First-principles data

crystal & case & theory & remark & height above the sheet's mid-plane [Å] \\
\hline
single Cu atom on Se-deficient freestanding monolayer 1H-MoSe2, one Se atom removed from the top surface & as-landed position, atom supplied from below & r²SCAN+rVV10 & this method missed its lab check & -2.76 \\